Computed values

| Crystal | Case | Method | Remark | d_Mo-H (new bond, product state) [Å] |
|---|---|---|---|---|
| methylated amorphous SiO2 (a model of SiOCH), with 2.8 Si-CH3 and 1.4 OH per nm², carrying the product of O-H* + Mo(C6H6)2 → O-Mo(C6H6)(C6H6·H)* | reaction Mo(C6H6)(C6H6·H)* + H2 → Mo(C6H6·H)(H2)* + C6H6 (with the co-reactant's H-H bond parted), 1.45 nm² cell | r2SCAN+rVV10 | one patch of a glass that a learned potential made; the slab may have a lower form | 1.67 |
| Mo(cht)(CO)2*-decorated amorphous Ta2O5 (4.7 OH per nm²), made by Mo(cht)(CO)3 → Mo(cht)(CO)2* + CO | reaction Mo(cht)(CO)2* + H2 → Mo(cht)(CO)(H2)* + CO, 1.27 nm² cell | r2SCAN+rVV10 | one patch of a glass that a learned potential made; the slab has a lower form | 1.83 |
| Cu2O(100) with 5.6 bridging OH per nm² (a model of copper's native oxide), carrying the product of Mo(cht)(CO)3 → Mo(cht)(CO)2* + CO | reaction Mo(cht)(CO)2* + H2 → Mo(cht)(CO)(H2)* + CO, 1.43 nm² cell | r2SCAN+rVV10 | - | 1.82 |